crystal & space group & system & functional & remark & WF [eV] \\
\hline
ordered Mo$_{0.75}$W$_{0.25}$Se$_{0.5}$Te$_{1.5}$ & - & 2D sheet & DFT-LDA & doubtful & 4.7 \\
Ni$_{2}$Ta(001) surface & I4/mmm, #139 & slab thickness = 7.8 Å & GGA-PBEsol & - & 5.1 \\
NiCo$_{2}$Si$_{6}$(10-10) surface & P-3m1, #164 & slab thickness = 6.6 Å & GGA-PBE & - & 4.8 \\
WHfO$_{4}$(010) surface & Cmmm, #65 & slab thickness = 6.9 Å & DFT-LDA & - & 4.3 \\